Calculated properties

When the reaction [CH3O3S]* + Ru(EtCp)2 → EtCp* + [CH3O3S]Ru(EtCp) (Ru(EtCp)2 = bis(ethylcyclopentadienyl)ruthenium) at a full inhibitor layer of methanesulfonic acid (bound by MeSO3H + NH2* → CH3SO3* + NH3; 3.4 per nm²) on amorphous Si3N4 with 4.3 NH2 and 4.3 NH per nm² (1.16 nm² cell, gas at 10 Pa) is calculated with transition-state theory on r²SCAN+rVV10 (remark: not checked against measurements; from a constrained structure, not a true saddle; its edge-sharing tetrahedra may be unusually reactive; one patch of a glass that a learned potential made; the slab has a lower form; with estimated vibrations), the log10 of the pre-exponential factor for the reaction from the adsorbed state in s⁻¹ at 250 °C is 12.9 and the log10 of the rate constant from the adsorbed state in s⁻¹ at 250 °C is -43.2.

When the reaction [C6H5N]H* + MoF6 → [C6H5N]MoF5* + HF at a full inhibitor layer of aniline (bound by aniline → C6H6N* + ½ H2; 4.5 per nm²) on bare TiN(100) (1.78 nm² cell, gas at 10 Pa) is calculated with transition-state theory on r²SCAN+rVV10 (remark: not checked against measurements; from a constrained structure, not a true saddle; the adsorbed precursor is ionized, so this holds only at about one per cell; the top may be a constrained point on the way into the layer; with estimated vibrations), the log10 of the pre-exponential factor for the reaction from the adsorbed state in s⁻¹ at 400 °C is 12.2 and the log10 of the rate constant from the adsorbed state in s⁻¹ at 400 °C is -0.7.

When the reaction C-H* + RuO4 → C-(RuO4·H)* at a full inhibitor layer of octylphosphonic acid (bound by OctPO3H2 + OH* → PC8H18O3* + H2O; 0.7 per nm²) on SiOCH model surface of methylated a-SiO₂ (2.8 Si-CH₃/nm², 1.4 OH/nm²) (supercell area 1.45 nm², p_gas = 10 Pa) is calculated with transition-state theory on r²SCAN+rVV10 (remark: not checked against measurements; an unconfirmed saddle; one patch of a glass that a learned potential made; the slab may have a lower form; with estimated vibrations), the log10 of the pre-exponential factor for the reaction from the adsorbed state in s⁻¹ at 250 °C is 11.5 and the log10 of the rate constant from the adsorbed state in s⁻¹ at 250 °C is 0.6.

We ran transition-state theory on r²SCAN+rVV10 on the reaction [C2H2N3]H* + Ru(EtCp)2 → [C2H2N3]Ru(EtCp)* + EtCpH (Ru(EtCp)2 = bis(ethylcyclopentadienyl)ruthenium) at a full inhibitor layer of 1,2,4-triazole (bound by triazole → C2H3N3*; 3.8 per nm²), less one molecule per cell, on bare Ru(0001) (1.57 nm² cell, gas at 10 Pa) (remark: not checked against measurements; an unconfirmed saddle; with estimated vibrations) and found that its log10 of the pre-exponential factor for the reaction from the adsorbed state in s⁻¹ at 250 °C is 12.8 and its log10 of the rate constant from the adsorbed state in s⁻¹ at 250 °C is -8.0.